DFT results

MnPS3 [C2/m], neutral S vacancy, site 8j at 0.24 0.34 0.25, S-rich by r²SCAN+rVV10 => defect formation energy without geometry optimisation 1.99 eV, change in total magnetization 0.0 Bohr magnetons
Ba2AlS4 [P-1], (100) surface, ending in S over AlS, from the bulk band edges by r²SCAN+rVV10 => E_vac − E_VBM 5.18 eV
Sr₃Ge₂B₆O₁₆ [P1̄], F on the O site, Wyckoff site 2i, x = 0.19, y = 0.32, z = 0.99 by r²SCAN with HSE06 band edges => FWHM at 300 K of the luminescence from hole capture by a centre of charge -1 1.09 eV
ferruccite (NaBF₄), (100) slab, F termination above NaBF₂, from the bulk band edges by DFT-HSE06 => electron affinity 0.82 eV
α-Ga2O3 [R-3c], (0001) surface, ending in Ga over 3 O, from the bulk band edges by DFT-HSE06 => electron affinity 3.11 eV [measured: Ga2O3 (β): electron affinity = 4 eV (bulk)]
Ag₆CoF₁₂(112̄0) surface [R3̄], Ag termination above F by DFT-r2SCAN => m_loc of the uppermost Ag sites 0.09 Bohr magnetons
Ca₃(BO₃)₂ [R3̄c] by DFT-r2SCAN => energy above hull (E_hull) 0.0 meV/atom, E_coh 6.39 eV atom⁻¹, crystal density 3.13 g/cm^3 [measured: density = 3.11 g/cm³ (takedaite, calculated from cell, X-ray)]
Zr₅Te₈(201̄) surface [C2/m], half a layer of Zr termination above 4 Te by r²SCAN+rVV10 => scalar surface stress ½ Tr f (positive if tensile) -0.1 N/m